DFT results

[PBE] Zr₃WRu₂Si₃ (#38): bulk modulus = 191 GPa
[SevenNet-l3i5+D3(BJ) (machine-learned potential)] SnGeBi4Te8 (Cm): bulk modulus = 45 GPa
[PET-OMAD-S (machine-learned potential)] Pb₂SSe (#12): bulk modulus = 50 GPa
[PET-OMat-S (machine-learned potential)] IrPd₃ (#221): bulk modulus = 191 GPa
[MEAM (force field)] PtCu₄ (#166): bulk modulus = 167 GPa
[PET-OMat-S (machine-learned potential)] FeNi₂B₃ (#12): bulk modulus = 265 GPa
[PET-OMAD-S (machine-learned potential)] CdSe (Fm-3m): bulk modulus = 66 GPa; vs measured: bulk modulus 74 GPa (6-coordinate, high-pressure phase)
[PET-OMat-S (machine-learned potential)] In₂Ga₂AlP₅ (#8): bulk modulus = 69 GPa
[PET-MAD-S 1.6 (machine-learned potential)] YLuN2 (P4/mmm): bulk modulus = 155 GPa
[PET-MAD-S 1.6+D3(BJ) (machine-learned potential)] MgSn2Br6 (P-31m): bulk modulus = 33 GPa
[PBEsol] Ba₃SrCl₈ (#221): bulk modulus = 35 GPa
[PBE] WTiSi₂ (#187): bulk modulus = 170 GPa
[MACE-MPA-0 (machine-learned potential)] Fe₂PtPd (#47): bulk modulus = 187 GPa
[MACE-MPA-0 (machine-learned potential)] Fe₄Ni₃PdB₈ (#8): bulk modulus = 219 GPa
[MACE-MPA-0 (machine-learned potential)] MnTiSb₂ (#164): bulk modulus = 59 GPa
[MACE-MPA-0 (machine-learned potential)] Sr₃Ti₂RuO₉ (#164): bulk modulus = 166 GPa
[PET-OMAD-S+D3(BJ) (machine-learned potential)] CdAlGaSe4 (I-4): bulk modulus = 41 GPa
[PET-MAD-S 1.6 (machine-learned potential)] In3Ga3Sb5As (Cm): bulk modulus = 46 GPa
[PET-OMat-S (machine-learned potential)] Ni₂InSb (#31): bulk modulus = 88 GPa
[PET-OMat-S (machine-learned potential)] HfZrNbN₃ (#107): bulk modulus = 262 GPa
[EAM (force field)] Co₂CuAg (#187): bulk modulus = 142 GPa
[PET-OMat-S (machine-learned potential)] NbCo₂Al (#123): bulk modulus = 185 GPa
[PET-OMAD-S (machine-learned potential)] Ag₂InN₂I (#119): bulk modulus = 101 GPa
[PET-OMat-S (machine-learned potential)] TiNiSi₂ (#59): bulk modulus = 139 GPa